We ran r²SCAN+U on ordered Hg0.5Zn0.5NiF4 in Cmmm, orthorhombic and found that its total magnetic moment per atom is 0.00 μB per atom.

When Cs3UNp2S6 in C2/m is calculated with r²SCAN+rVV10, the total magnetic moment per atom is 0.92 μB per atom.

When BaNp(PO4)2 in C2/c is calculated with r²SCAN+U, the total magnetic moment per atom is 0.00 μB per atom.

When Ta3Fe8Pt in R3m is calculated with DFT-r2SCAN, the total magnetic moment per atom is 1.38 μB per atom.

We ran DFT-r2SCAN on Ag1 Y2 in P4/mmm, tetragonal and found that its total magnetic moment per atom is 0.00 μB per atom.

We ran DFT-r2SCAN on Ir1 Ni3 in R-3m, rhombohedral and found that its total magnetic moment per atom is 0.72 μB per atom.

We ran DFT-r2SCAN on Cu5 Ni6 Pt1 in Immm, orthorhombic and found that its total magnetic moment per atom is 0.27 μB per atom.

When Ga1 Ni5 in Cmmm, orthorhombic is calculated with DFT-r2SCAN, the total magnetic moment per atom is 0.38 μB per atom.

We ran r²SCAN+rVV10 on In1 K3 Pu2 S6 in C2/m, monoclinic and found that its total magnetic moment per atom is 0.00 μB per atom.

We ran DFT-r2SCAN on Eu1 Pd3 in Pm-3m, cubic and found that its total magnetic moment per atom is 0.00 μB per atom.

When Rb2 S1 Te2 V1 in P-1, triclinic is calculated with r²SCAN+rVV10, the total magnetic moment per atom is 0.00 μB per atom.

We ran DFT-r2SCAN on In1 S6 Zr3 in P2_1/m, monoclinic and found that its total magnetic moment per atom is 0.00 μB per atom.